Calculated properties

Formula; Case; Functional; Remark; log10 of the attempt frequency for reaction from the adsorbed state in s⁻¹ at 250 °C; log k (base 10, k in s⁻¹) for the surface reaction from the adsorbed state at 250 °C
clean W(110) surface; "reaction [S]* + HfCl4 → Cl* + [S]HfCl3* at a full inhibitor layer of butanethiol (bound by BuSH → C4H9* + S* + ½ H2; 2.7 per nm²), surface cell area 1.48 nm², p = 10 Pa"; transition-state theory on r2SCAN+rVV10; "not checked against measurements; an unconfirmed saddle; the top may be a constrained point on the way into the layer; with estimated vibrations"; 11.8; 8.2
a-SiO2 (4.1 OH/nm²); "reaction O-H* + Hf(NMe2)4 → O-Hf(NMe2)3* + HNMe2 (Hf(NMe2)4 = tetrakis(dimethylamido)hafnium) at a full inhibitor layer of CF3COOH (bound by CF3COOH + OH* → C2O2F3* + H2O; 3.4 per nm²), less one molecule per cell,, surface cell area 1.45 nm², p = 10 Pa"; transition-state theory on r2SCAN+rVV10; "not checked against measurements; from a constrained structure, not a true saddle; one patch of a glass that a learned potential made; the slab has a lower form; with estimated vibrations"; 9.9; 7.2